Calculated properties

With LC-ωPBE-D3(BJ)/SMD//B3LYP-D4, we obtain for the wet-etch step in which HF and H<sub>3</sub>O⁺ in water jointly break the Ge-O bond of the GeO<sub>2</sub> cluster model Ge(OH)<sub>3</sub>-OGe(OH)<sub>3</sub> (extra explicit H2O: 3, etchant: 1 mol/L, preassociated, mechanism: associative) (remark: this method missed its lab check) a ΔG(separated reactants → reactant complex) at 25 °C of 23.6 kJ mol⁻¹, an activation free energy from the separated reactants to the first transition state (Ge–F bond formation) at 25 °C of 39.8 kJ mol⁻¹, a G<sub>rel</sub> of the 1st intermediate (adduct, T = 25 °C, referenced to separated reactants) of 25.4 kJ mol⁻¹, a G(INT2, adduct) − G(separated reactants) at 25 °C of 15.2 kJ mol⁻¹, a Gibbs free energy of TS3 (Ge-O bond cleavage) relative to the separated reactants at 25 °C of 32.0 kJ mol⁻¹ and a relative free energy of the product complex (PC) at 25 °C, with the sum of the isolated reactants set to zero of 26.6 kJ mol⁻¹.